With DFT-r2SCAN, we obtain for the (011) surface of monazite-type BiPO4 in P21/c an ionization energy of 7.55 eV. Calculations on a (010)-oriented surface of Li2CdSnS4 in Pmn2_1, orthorhombic with r²SCAN+rVV10 yield an ionization energy of 6.34 eV. With r²SCAN+rVV10, we obtain for a (010)-oriented surface of POBr3 in Pnma, orthorhombic an ionization energy of 7.08 eV. With r²SCAN+U, we obtain for a (0001)-oriented surface of NiSnO3 in R-3, rhombohedral an ionization energy of 5.98 eV. With DFT-r2SCAN, we obtain for the (111) surface of Hf7TiO16 in P-1 an ionization energy of 6.86 eV. Calculations on a (100)-oriented surface of SrMo2O2(P2O7)2 in P2_1/c, monoclinic with DFT-r2SCAN yield an ionization energy of 7.45 eV. Calculations on a (021)-oriented surface of Sc3BO6 in Pnma, orthorhombic with DFT-r2SCAN yield an ionization energy of 7.08 eV. With DFT-r2SCAN, we obtain for a (010)-oriented surface of monoclinic NdNbO4 (remark: 4f levels left out) an ionization energy of 7.36 eV. Calculations on the (11-2) surface of SmIO5 in C2/c with r²SCAN+rVV10 (remark: 4f levels left out) yield an ionization energy of 7.05 eV. With r²SCAN+U, we obtain for a (110)-oriented surface of chalcopyrite BeGeN2 an ionization energy of 6.19 eV. Calculations on a (0001)-oriented surface of BiTiRuO6 in P312, trigonal with DFT-r2SCAN yield an ionization energy of 4.99 eV. Calculations on a (001)-oriented surface of AgIn2AsTe2 in I-4m2, tetragonal with DFT-r2SCAN yield an ionization energy of 5.00 eV. With r²SCAN+rVV10, we obtain for the (102) surface of cotunnite-type SrH2 in Pnma an ionization energy of 5.13 eV. Calculations on a (001)-oriented surface of Ba2CuO3 in Immm, orthorhombic with r²SCAN+rVV10 yield an ionization energy of 2.03 eV. Calculations on a (110)-oriented surface of Ga2Te5 in I4/m, tetragonal with r²SCAN+rVV10 yield an ionization energy of 5.17 eV. With r²SCAN+rVV10, we obtain for a (100)-oriented surface of Bi2OS2 in C2/m, monoclinic an ionization energy of 5.44 eV. With DFT-r2SCAN, we obtain for a (100)-oriented surface of SrCaFeTaO6 in P2_1, monoclinic an ionization energy of 5.43 eV. Calculations on a (0001)-oriented surface of Ca3Bi2Te6 in R-3m, rhombohedral with DFT-r2SCAN yield an ionization energy of 5.81 eV. Calculations on a (11-20)-oriented surface of ZnIn2S4 in R3m, rhombohedral with r²SCAN+rVV10 yield an ionization energy of 5.37 eV. Calculations on the (010) surface of CuGaSeS in Cc with DFT-r2SCAN yield an ionization energy of 5.36 eV. With r²SCAN+rVV10, we obtain for the (0001) surface of PbBi2Te4 in R-3m an ionization energy of 5.66 eV. Calculations on a (31-2)-oriented surface of La3BiO6 in P2_1/c, monoclinic with DFT-r2SCAN yield an ionization energy of 4.48 eV. With DFT-r2SCAN, we obtain for a (110)-oriented surface of Ga2GeSe in I-42d, tetragonal an ionization energy of 5.07 eV. Calculations on a (102)-oriented surface of AgBe2GaS4 in I-42m, tetragonal with DFT-r2SCAN yield an ionization energy of 5.84 eV. With r²SCAN+rVV10, we obtain for the (131) surface of K2In2Te3 in C2/m an ionization energy of 4.55 eV. Calculations on a (001)-oriented surface of CaSeO4 in I4_1/a, tetragonal with r²SCAN+rVV10 yield an ionization energy of 7.93 eV. Experiment gives ZnO (P63mc) an ionisation energy of 7.82 eV (photoemission threshold). Calculations on a (100)-oriented surface of rock-salt ZnO in Fm-3m, cubic with DFT-r2SCAN yield an ionization energy of 5.23 eV. Calculations on the (100) surface of HgIn4Te3 in C2/m with r²SCAN+rVV10 yield an ionization energy of 4.73 eV. Calculations on the (001) surface of Ba2Si in Pnma with DFT-r2SCAN yield an ionization energy of 1.97 eV. With DFT-r2SCAN, we obtain for a (0001)-oriented surface of PbSb2O6-type CaSb2O6 an ionization energy of 5.68 eV. Calculations on the (110) surface of Ca2La2O5 in Cmce with DFT-r2SCAN yield an ionization energy of 4.56 eV. Calculations on the (10-10) surface of wurtzite BeO in P63mc with r²SCAN+rVV10 yield an ionization energy of 7.37 eV.